First-principles data

r2SCAN on HSE06 geometries gives a pair made of O-site S and O-site S in monoclinic hafnium oxide (charge -1, spin 1/2, on the O site with 3 Hf at a mean 2.08 Å and the O site with 3 Hf at a mean 2.08 Å, about C1 symmetry, nucleus: O with 3 Hf at 2.00 to 2.13 Å, 3.28 Å from the atom with the most spin) (remark: in a test radical the isotropic part was over 25% off the all-electron value) an isotropic ¹⁷O hyperfine coupling a of -14.9 MHz and an axial ¹⁷O hyperfine coupling b (A∥ = a + 2b) of -4.69 MHz.